Task: estimate the rev-vdW-DF2 result for Cr(CO)₆ adsorbate on the clean (110) surface of tungsten (non-dissociative adsorption, θ = 0.88 nm⁻²) (remark: at best metastable, as a reacted form is lower in r2SCAN+rVV10).
Answer: shortest bond from adsorbate C to surface W 2.13 Å